Simulation summary

* tetragonal CoNb2 (I4/mcm, #140): PBEsol+DMFT largest paramagnetic-state d-shell local moment at long times 0.086 Bohr magnetons, maximum short-time (τ = 0) d-shell moment 1.746 Bohr magnetons, effective mass enhancement 1.167
* tetragonal Ag4Al2MnZn (P4/mmm, #123): PBEsol+DMFT largest paramagnetic-state d-shell local moment at long times 3.518 Bohr magnetons, maximum short-time (τ = 0) d-shell moment 3.642 Bohr magnetons
* TaNb2Si2 (P4/mbm): PBEsol+DMFT largest paramagnetic-state d-shell local moment at long times 0.082 Bohr magnetons, maximum short-time (τ = 0) d-shell moment 1.704 Bohr magnetons, effective mass enhancement 1.046
* orthorhombic Co3Ni3Pt2 (Pmmm, #47), SL with (m, n) = (1, 1): PBEsol+DMFT largest paramagnetic-state d-shell local moment at long times 1.232 Bohr magnetons, maximum short-time (τ = 0) d-shell moment 1.764 Bohr magnetons, effective mass enhancement 2.638
* orthorhombic AgHfPdRh (Pmmm, #47): PBEsol+DMFT largest paramagnetic-state d-shell local moment at long times 0.006 Bohr magnetons, maximum short-time (τ = 0) d-shell moment 1.158 Bohr magnetons, effective mass enhancement 1.010
* tetragonal CoIrMn2Pt4 (P4/mmm, #123), SL with (m, n) = (2, 2): PBEsol+DMFT (remark: not the ground state) largest paramagnetic-state d-shell local moment at long times 3.618 Bohr magnetons, maximum short-time (τ = 0) d-shell moment 3.780 Bohr magnetons
* hexagonal CdMnSe2 (P-6m2, #187), SL with (m, n) = (4, 4): PBEsol+DMFT (remark: not the ground state) largest paramagnetic-state d-shell local moment at long times 4.715 Bohr magnetons, maximum short-time (τ = 0) d-shell moment 4.746 Bohr magnetons
* tetragonal RhTi2 (I4/mmm, #139): PBEsol+DMFT largest paramagnetic-state d-shell local moment at long times 0.095 Bohr magnetons, maximum short-time (τ = 0) d-shell moment 1.624 Bohr magnetons, effective mass enhancement 1.149
* NiAs-type titanium monosulphide: PBEsol+DMFT largest paramagnetic-state d-shell local moment at long times 0.203 Bohr magnetons, maximum short-time (τ = 0) d-shell moment 1.621 Bohr magnetons, effective mass enhancement 1.285
* hexagonal Cr3Sn (P6_3/mmc, #194): PBEsol+DMFT largest paramagnetic-state d-shell local moment at long times 0.347 Bohr magnetons, maximum short-time (τ = 0) d-shell moment 1.972 Bohr magnetons, effective mass enhancement 1.377
* AsCo2Te2, isolated sheet, bilayer, 180° twist, Te on top of Te: PBEsol+DMFT largest paramagnetic-state d-shell local moment at long times 0.094 Bohr magnetons, maximum short-time (τ = 0) d-shell moment 1.347 Bohr magnetons, effective mass enhancement 1.263
* hexagonal close-packed palladium: PBEsol+DMFT largest paramagnetic-state d-shell local moment at long times 0.140 Bohr magnetons, maximum short-time (τ = 0) d-shell moment 0.735 Bohr magnetons, effective mass enhancement 1.306